First-principles data

At the OFR2 level, tetragonal BaPdRuGe₂ (I4̄m2) (remark: doubtful: it includes the strain energy of another functional's geometry) shows a formation enthalpy of -0.60 eV atom⁻¹. At the mTASK level, tetragonal In₃GaAs₃P (P4/mmm) (+2.4% biaxial strain parallel to (001)) shows a density of electronic states g(E) within roughly 0.2 eV on either side of the Fermi level of 0.500 states/eV per atom.